{"compound": "V_N–2F complex near the SiO2/GaN(1-100) interface", "system": "0.5 Å deep in GaN, measured from interface 1", "method": "hybrid DFT (HSE06)", "remark": "one site in one model", "net spin moment, q = 0 [μ_B]": 1, "Hirshfeld spin on the main spin-bearing atom, Ga, q = 0 [μ_B]": 0.35}